Crystal, System, Functional, Remark, Result
nitrided SiO2 film on the polar 4H-SiC surfaces, Si atom (bonded to 3 O at 1.64 to 1.65 Å and 1 Si at 2.48 Å; 1.4 Å from the defect's centre; 5.4 Å into the amorphous SiO2 from the interface at the C face (000-1) of 4H-SiC) at an O vacancy (charge 0; 4.3 Å into the amorphous SiO2 from the interface at the C face (000-1) of 4H-SiC) in a stack, HSE06 ΔSCF, atoms' shifts narrowly missed their lab check; one small model of the interface; the frozen core made Si's shifts 12% too large in test molecules; includes this model's interface dipole, core-level Si 2p binding-energy shift (relative to the mean line inside the 4H-SiC without the defect) 2.07 eV
SiO2/Si(001), "Si atom (bonded to 3 O at 1.60 to 1.62 Å and 1 Sb at 2.63 Å; bonded to the added Sb; 0.1 Å into the Si from the interface) at a Si dangling bond (backed by three Si, a model of the Pb1 centre) with Sb in place of the Si (charge 0; 0.3 Å into the Si from the interface) in a stack", HSE06 ΔSCF, atoms' shifts narrowly missed their lab check; one small model of the interface; the frozen core made Si's shifts 12% too large in test molecules, core-level Si 2p binding-energy shift (relative to the mean line inside the Si without the defect) 2.27 eV